single Rh adatom on Rh(111) with 25% of the surface-layer atoms replaced by Mo by transition-state theory on r2SCAN+rVV10 with PBEsol's prefactor (remark: not checked against measurements; the program warned about an electronic state; the slab's magnetism may be an artefact; the added element's arrangement is assumed) => rate per path of hopping in the easiest direction (25 °C) 0.016 s⁻¹, rate per path of hopping in the easiest direction (100 °C) 11 s⁻¹, rate per path of hopping in the easiest direction (250 °C) 20000 s⁻¹, rate per path of hopping in the easiest direction (400 °C) 1.3e+06 s⁻¹
Ru (space group P63/mmc), jump of one solute Ti atom into a neighboring Ru vacancy, 2.7 Å jump with fractional vector 1, 1, 0 by RPBE (remark: not checked against measurements) => energy barrier 0.96 eV
gas-phase dissociative ionization e⁻ + TiEtCl3 → TiEtCl2⁺ + Cl + 2 e⁻ by PBE0-D3(BJ)//ωB97X-D3(BJ) (remark: not checked against measurements) => thermochemical threshold energy at 0 K 11.77 eV
wurtzite GaN (space group No. 186), chlorine substituting for nitrogen (Cl$_{N}$), q = +2, defect density 1×10²⁰ cm⁻³, without phonon-carrier scattering, orientational average by HSE06 (partly with r2SCAN force constants) + T-matrix and Boltzmann transport (remark: the same calculation in r2SCAN missed its lab check on dopants that give free carriers; the defect's scattering is probably a little low) => lattice thermal conductivity at 200 K 188 W/(m K), lattice thermal conductivity at 400 K 94.4 W/(m K), lattice thermal conductivity at 600 K 66.3 W/(m K)
gas-phase dissociative electron attachment e⁻ + VMe2 → VMe + CH3⁻ by r2SCAN-D4//ωB97X-D3(BJ) (remark: not checked against measurements) => thermochemical threshold energy at 0 K 2.41 eV
gas-phase reaction GeCl(OiPr)3 → Ge(OiPr)3 + Cl by ωB97M(2)//PBE0-D3(BJ) => bond dissociation enthalpy at 298 K 414.9 kJ/mol
substitutional Cu on the Mo site in freestanding 2H-MoTe$_{2}$ monolayer by HSE (remark: the defect holds the carrier little better than the perfect sheet does; such values missed their lab check) => transition level above valence band (-1/-2) 1.57 eV, transition level below conduction band (-1/-2) 0.00 eV, transition level relative to the vacuum level (-1/-2) -3.64 eV
amorphous oxide with a metal composition of In:Ga:Zn = 4:1:1, Zn atom (bonded to 4 O; to 5 O without the defect; 3.53 Å from the defect) at interstitial H (charge -1; as a hydroxyl; nearest metals Ga at 2.5 Å, In at 2.6 Å, In at 2.7 Å, Ga at 2.8 Å and In at 3.1 Å) by LAK on r2SCAN geometries (remark: such values missed their lab check; a learned potential made the glass; metals trap two of the electrons, and in HSE06 such forms are almost never as stable as charge +1; includes a lasting rearrangement of the glass) => quadrupole coupling C_Q of ⁶⁷Zn -30.3 MHz
SiN* on γ-TiAl(110) with Al termination by RPBE//rev-vdW-DF2 (remark: the same calculation in rev-vdW-DF2 missed its lab check) => formation energy (against NH3(g), SiH4(g) and H2(g)) -0.66 eV
Bi substituting for Al at the Σ7 (321)[-111] symmetric tilt grain boundary in fcc Al, coverage of 1 Bi per 0.30 nm² of grain boundary, loaded in tension perpendicular to the boundary at 0 K without Poisson contraction, 52-site bicrystal supercell with a smallest lateral dimension of 4.9 Å and boundaries separated by 14 Å, strain referenced to the pristine bicrystal's length by r²SCAN (remark: a rearranged structure's, as it gave way in part first, so it may depend much on the loading steps) => distance between the Al-Al neighbours that the load stretches most (at the highest stress) 5.65 Å, radius of the largest void, to the nearest nucleus (at the highest stress) 2.6 Å, largest lateral slip between neighbouring atoms (at the highest stress) 2.4 Å
gas-phase reaction Ga(allyl)Cl2 → GaCl2 + allyl by a collision-limit estimate on r2SCAN-D4//PBE0-D3(BJ) (remark: not checked against measurements) => log10 of an upper bound on the high-pressure rate constant in s⁻¹ (200 °C) -5.4, log10 of an upper bound on the high-pressure rate constant in s⁻¹ (300 °C) -1.2, log10 of an upper bound on the high-pressure rate constant in s⁻¹ (400 °C) 1.7
β-Si3N4 (space group P63/m), C on N's site next to C on Si's site, charge +2, spin 1/2, on the N site with 3 Si at a mean 1.73 Å, about Cs symmetry, nucleus: C with 1 N at 1.44 Å, 1 C at 1.47 Å and 1 Si at 1.95 Å, part of the defect and with the most spin by HSE => isotropic ¹³C hyperfine coupling a 118 MHz, axial ¹³C hyperfine coupling b (A∥ = a + 2b) 78.8 MHz, net spin on the atom (in its Voronoi cell) 0.765 electrons, net s spin on the atom (in its PAW sphere) 0.031 electrons, net p spin on the atom (in its PAW sphere) 0.429 electrons